DFT results

N12 predicts that the (100) W$_2$B$_3$ surface [Imm2] (4.5 Å thin film) (remark: doubtful: it includes the strain energy of another functional's geometry) has a surface energy of 4.05 J m⁻².